Q: What does r2SCAN+rVV10 give for HfThSr2P4 (space group P2/m)?
A: The volume per atom is 25.0 A^3/atom.